{"compound": "KNa9In2O8", "space_group": "Pnma, #62", "method": "r²SCAN", "static relative permittivity ε_s entering the polaron model": 7.9}
{"compound": "Ba4GaSb3O12", "space_group": "I41/amd, #141", "method": "r²SCAN+rVV10", "static relative permittivity ε_s entering the polaron model": 29.0, "mean longitudinal optical phonon energy ħω_LO [meV]": 56}
{"compound": "Be3PoTe2", "space_group": "P3m1, #156", "method": "r²SCAN+rVV10", "static relative permittivity ε_s entering the polaron model": 8.6, "mean longitudinal optical phonon energy ħω_LO [meV]": 60}